First-principles data

CuPtAsS2 in Cmc21, r2SCAN structure, axes a < c < b by r2SCAN (remark: its Fermi surface is small, so slight doping could change this greatly; it has a gap, or nearly one, in some functional, so may be no metal) => product ρλ of resistivity and mean free path (constant mean free path, along a) 322 ×10⁻¹⁶ Ω m², product ρλ of resistivity and mean free path (constant mean free path, along b) 515 ×10⁻¹⁶ Ω m², product ρλ of resistivity and mean free path (constant mean free path, along c) 416 ×10⁻¹⁶ Ω m², product ρλ of resistivity and mean free path (constant mean free path, from the conductivity's mean over directions) 403 ×10⁻¹⁶ Ω m²
AlPtZr in No. 189, relaxed using the r2SCAN functional by PBEsol => product ρλ of resistivity and mean free path (constant mean free path, along a) 26.4 ×10⁻¹⁶ Ω m², product ρλ of resistivity and mean free path (constant mean free path, along c) 9.42 ×10⁻¹⁶ Ω m², product ρλ of resistivity and mean free path (constant mean free path, from the conductivity's mean over directions) 16.5 ×10⁻¹⁶ Ω m²
RuSc$_{2}$Si$_{2}$ in No. 12, r2SCAN-relaxed structure, b < c < a by LAK => product ρλ of resistivity and mean free path (constant mean free path, from the conductivity's mean over directions) 30.5 ×10⁻¹⁶ Ω m²
Cd$_{2}$PdSr in No. 63, r2SCAN-relaxed structure, a < c < b by r2SCAN => product ρλ of resistivity and mean free path (constant mean free path, along a) 14.3 ×10⁻¹⁶ Ω m², product ρλ of resistivity and mean free path (constant mean free path, along b) 25.2 ×10⁻¹⁶ Ω m², product ρλ of resistivity and mean free path (constant mean free path, along c) 12.0 ×10⁻¹⁶ Ω m², product ρλ of resistivity and mean free path (constant mean free path, from the conductivity's mean over directions) 15.5 ×10⁻¹⁶ Ω m²
ScNiAl$_{2}$ in No. 63, r2SCAN-relaxed structure, a < c < b by HSE06 => product ρλ of resistivity and mean free path (constant mean free path, along a) 11.7 ×10⁻¹⁶ Ω m², product ρλ of resistivity and mean free path (constant mean free path, along b) 16.3 ×10⁻¹⁶ Ω m², product ρλ of resistivity and mean free path (constant mean free path, along c) 23.8 ×10⁻¹⁶ Ω m², product ρλ of resistivity and mean free path (constant mean free path, from the conductivity's mean over directions) 15.9 ×10⁻¹⁶ Ω m²
δ′-LiAl$_{3}$ in No. 221 by TASK (remark: not checked against measurements) => product ρλ of resistivity and mean free path (constant mean free path) 8.71 ×10⁻¹⁶ Ω m²
Rh2Si in Pnma by LAK (remark: not checked against measurements) => product ρλ of resistivity and mean free path (constant mean free path, along a) 16.1 ×10⁻¹⁶ Ω m², product ρλ of resistivity and mean free path (constant mean free path, along b) 16.0 ×10⁻¹⁶ Ω m², product ρλ of resistivity and mean free path (constant mean free path, along c) 11.5 ×10⁻¹⁶ Ω m², product ρλ of resistivity and mean free path (constant mean free path, averaged over directions) 14.2 ×10⁻¹⁶ Ω m²
Bi2Ge3Te6 in R3m, r2SCAN structure by PBEsol (remark: without dispersion, so weakly bound layers or chains may lie too far apart; it has a gap, or nearly one, in some functional, so may be no metal) => product ρλ of resistivity and mean free path (constant mean free path, along a) 117 ×10⁻¹⁶ Ω m², product ρλ of resistivity and mean free path (constant mean free path, along c) 187 ×10⁻¹⁶ Ω m², product ρλ of resistivity and mean free path (constant mean free path, from the conductivity's mean over directions) 134 ×10⁻¹⁶ Ω m²
ReBe2 in P63/mmc by r2SCAN with spin–orbit coupling (remark: not checked against measurements) => product ρλ of resistivity and mean free path (constant mean free path, along a) 11.4 ×10⁻¹⁶ Ω m², product ρλ of resistivity and mean free path (constant mean free path, along c) 8.21 ×10⁻¹⁶ Ω m², product ρλ of resistivity and mean free path (constant mean free path, averaged over directions) 10.1 ×10⁻¹⁶ Ω m²
CsCl-type AlSc, relaxed using the r2SCAN functional by LAK => product ρλ of resistivity and mean free path (constant mean free path) 20.1 ×10⁻¹⁶ Ω m²
ZrPd in Cmcm, r2SCAN structure, axes a < c < b by r2SCAN with spin–orbit coupling (remark: the lattice has imaginary phonons at 295 K in one or more functionals) => product ρλ of resistivity and mean free path (constant mean free path, along a) 14.6 ×10⁻¹⁶ Ω m², product ρλ of resistivity and mean free path (constant mean free path, along b) 18.6 ×10⁻¹⁶ Ω m², product ρλ of resistivity and mean free path (constant mean free path, along c) 21.7 ×10⁻¹⁶ Ω m², product ρλ of resistivity and mean free path (constant mean free path, from the conductivity's mean over directions) 17.8 ×10⁻¹⁶ Ω m²
D022 Ni$_{3}$V in No. 139 by TASK (remark: not checked against measurements) => product ρλ of resistivity and mean free path (constant mean free path, along a) 12.2 ×10⁻¹⁶ Ω m², product ρλ of resistivity and mean free path (constant mean free path, along c) 11.6 ×10⁻¹⁶ Ω m², product ρλ of resistivity and mean free path (constant mean free path, averaged over directions) 12.0 ×10⁻¹⁶ Ω m²
antifluorite Ir$_{2}$P by r2SCAN (remark: not checked against measurements; the lattice has imaginary phonons at 295 K in one or more functionals) => product ρλ of resistivity and mean free path (constant mean free path) 9.18 ×10⁻¹⁶ Ω m²
Cd$_{2}$Au$_{4}$Ca in No. 139, relaxed using the r2SCAN functional by LAK => product ρλ of resistivity and mean free path (constant mean free path, along a) 15.4 ×10⁻¹⁶ Ω m², product ρλ of resistivity and mean free path (constant mean free path, along c) 17.5 ×10⁻¹⁶ Ω m², product ρλ of resistivity and mean free path (constant mean free path, from the conductivity's mean over directions) 16.1 ×10⁻¹⁶ Ω m²
CuLaSb$_{2}$ in No. 129, relaxed using the r2SCAN functional by HSE06 (remark: without dispersion, so weakly bound layers or chains may lie too far apart) => product ρλ of resistivity and mean free path (constant mean free path, along a) 15.5 ×10⁻¹⁶ Ω m², product ρλ of resistivity and mean free path (constant mean free path, along c) 146 ×10⁻¹⁶ Ω m², product ρλ of resistivity and mean free path (constant mean free path, from the conductivity's mean over directions) 22.1 ×10⁻¹⁶ Ω m²
NbHg$_{3}$F$_{6}$ in No. 162, relaxed using the r2SCAN functional by PBEsol (remark: without dispersion, so weakly bound layers or chains may lie too far apart) => product ρλ of resistivity and mean free path (constant mean free path, along a) 16.5 ×10⁻¹⁶ Ω m², product ρλ of resistivity and mean free path (constant mean free path, along c) 84300 ×10⁻¹⁶ Ω m², product ρλ of resistivity and mean free path (constant mean free path, from the conductivity's mean over directions) 24.7 ×10⁻¹⁶ Ω m²
In$_{4}$NiLa in No. 63, r2SCAN-relaxed structure, a < c < b by r2SCAN with spin–orbit coupling => product ρλ of resistivity and mean free path (constant mean free path, along a) 15.8 ×10⁻¹⁶ Ω m², product ρλ of resistivity and mean free path (constant mean free path, along b) 30.4 ×10⁻¹⁶ Ω m², product ρλ of resistivity and mean free path (constant mean free path, along c) 18.3 ×10⁻¹⁶ Ω m², product ρλ of resistivity and mean free path (constant mean free path, from the conductivity's mean over directions) 19.9 ×10⁻¹⁶ Ω m²
Heusler SnPd$_{2}$Sc, relaxed using the r2SCAN functional by r2SCAN => product ρλ of resistivity and mean free path (constant mean free path) 13.9 ×10⁻¹⁶ Ω m²
TlS in No. 166, relaxed using the r2SCAN functional by r2SCAN (remark: without dispersion, so weakly bound layers or chains may lie too far apart; its Fermi surface is small, so slight doping could change this greatly; it has a gap, or nearly one, in some functional, so may be no metal) => product ρλ of resistivity and mean free path (constant mean free path, along a) 570 ×10⁻¹⁶ Ω m², product ρλ of resistivity and mean free path (constant mean free path, along c) 161 ×10⁻¹⁶ Ω m², product ρλ of resistivity and mean free path (constant mean free path, from the conductivity's mean over directions) 308 ×10⁻¹⁶ Ω m²
carrollite (Co$_{2}$CuS$_{4}$), relaxed using the r2SCAN functional by LAK => product ρλ of resistivity and mean free path (constant mean free path) 20.3 ×10⁻¹⁶ Ω m²
AuNaGe in No. 44, r2SCAN-relaxed structure, a < b < c by PBEsol => product ρλ of resistivity and mean free path (constant mean free path, along a) 13.0 ×10⁻¹⁶ Ω m², product ρλ of resistivity and mean free path (constant mean free path, along b) 34.9 ×10⁻¹⁶ Ω m², product ρλ of resistivity and mean free path (constant mean free path, along c) 19.2 ×10⁻¹⁶ Ω m², product ρλ of resistivity and mean free path (constant mean free path, from the conductivity's mean over directions) 19.0 ×10⁻¹⁶ Ω m²
L10 GaTi by PBEsol (remark: not checked against measurements) => product ρλ of resistivity and mean free path (constant mean free path, along a) 8.49 ×10⁻¹⁶ Ω m², product ρλ of resistivity and mean free path (constant mean free path, along c) 12.1 ×10⁻¹⁶ Ω m², product ρλ of resistivity and mean free path (constant mean free path, averaged over directions) 9.44 ×10⁻¹⁶ Ω m²
ScCu4Sn in F-43m, r2SCAN structure by PBEsol (remark: the lattice has imaginary phonons at 295 K in one or more functionals) => product ρλ of resistivity and mean free path (constant mean free path) 11.9 ×10⁻¹⁶ Ω m²
9R Li, relaxed using the r2SCAN functional by LAK => product ρλ of resistivity and mean free path (constant mean free path, along a) 9.98 ×10⁻¹⁶ Ω m², product ρλ of resistivity and mean free path (constant mean free path, along c) 9.73 ×10⁻¹⁶ Ω m², product ρλ of resistivity and mean free path (constant mean free path, from the conductivity's mean over directions) 9.89 ×10⁻¹⁶ Ω m²
Lu2Ni3Si5 in Ibam, r2SCAN structure, axes c < a < b by PBEsol => product ρλ of resistivity and mean free path (constant mean free path, along a) 32.7 ×10⁻¹⁶ Ω m², product ρλ of resistivity and mean free path (constant mean free path, along b) 21.7 ×10⁻¹⁶ Ω m², product ρλ of resistivity and mean free path (constant mean free path, along c) 19.9 ×10⁻¹⁶ Ω m², product ρλ of resistivity and mean free path (constant mean free path, from the conductivity's mean over directions) 23.6 ×10⁻¹⁶ Ω m²
Ti$_{8}$C$_{5}$ in No. 166, relaxed using the r2SCAN functional by LAK => product ρλ of resistivity and mean free path (constant mean free path, along a) 30.2 ×10⁻¹⁶ Ω m², product ρλ of resistivity and mean free path (constant mean free path, along c) 34.5 ×10⁻¹⁶ Ω m², product ρλ of resistivity and mean free path (constant mean free path, from the conductivity's mean over directions) 31.5 ×10⁻¹⁶ Ω m²
LuNi in Pnma, r2SCAN structure, axes b < c < a by r2SCAN with spin–orbit coupling => product ρλ of resistivity and mean free path (constant mean free path, along a) 13.4 ×10⁻¹⁶ Ω m², product ρλ of resistivity and mean free path (constant mean free path, along b) 10.5 ×10⁻¹⁶ Ω m², product ρλ of resistivity and mean free path (constant mean free path, along c) 26.2 ×10⁻¹⁶ Ω m², product ρλ of resistivity and mean free path (constant mean free path, from the conductivity's mean over directions) 14.4 ×10⁻¹⁶ Ω m²
Cd$_{5}$Au$_{3}$ in No. 140, relaxed using the r2SCAN functional by PBEsol => product ρλ of resistivity and mean free path (constant mean free path, along a) 23.5 ×10⁻¹⁶ Ω m², product ρλ of resistivity and mean free path (constant mean free path, along c) 20.9 ×10⁻¹⁶ Ω m², product ρλ of resistivity and mean free path (constant mean free path, from the conductivity's mean over directions) 22.5 ×10⁻¹⁶ Ω m²
Nb$_{2}$CS$_{2}$ in No. 166, relaxed using the r2SCAN functional by r2SCAN with spin–orbit coupling (remark: without dispersion, so weakly bound layers or chains may lie too far apart) => product ρλ of resistivity and mean free path (constant mean free path, along a) 13.4 ×10⁻¹⁶ Ω m², product ρλ of resistivity and mean free path (constant mean free path, along c) 176 ×10⁻¹⁶ Ω m², product ρλ of resistivity and mean free path (constant mean free path, from the conductivity's mean over directions) 19.4 ×10⁻¹⁶ Ω m²
BiIn in No. 129, relaxed using the r2SCAN functional by PBEsol (remark: without dispersion, so weakly bound layers or chains may lie too far apart) => product ρλ of resistivity and mean free path (constant mean free path, along a) 28.4 ×10⁻¹⁶ Ω m², product ρλ of resistivity and mean free path (constant mean free path, along c) 38.5 ×10⁻¹⁶ Ω m², product ρλ of resistivity and mean free path (constant mean free path, from the conductivity's mean over directions) 31.1 ×10⁻¹⁶ Ω m²
TlTi$_{2}$C MAX phase, relaxed using the r2SCAN functional by PBEsol => product ρλ of resistivity and mean free path (constant mean free path, along a) 15.2 ×10⁻¹⁶ Ω m², product ρλ of resistivity and mean free path (constant mean free path, along c) 67.8 ×10⁻¹⁶ Ω m², product ρλ of resistivity and mean free path (constant mean free path, from the conductivity's mean over directions) 20.5 ×10⁻¹⁶ Ω m²
Pt$_{2}$YSi$_{2}$ in No. 129, relaxed using the r2SCAN functional by LAK => product ρλ of resistivity and mean free path (constant mean free path, along a) 10.2 ×10⁻¹⁶ Ω m², product ρλ of resistivity and mean free path (constant mean free path, along c) 19.6 ×10⁻¹⁶ Ω m², product ρλ of resistivity and mean free path (constant mean free path, from the conductivity's mean over directions) 12.2 ×10⁻¹⁶ Ω m²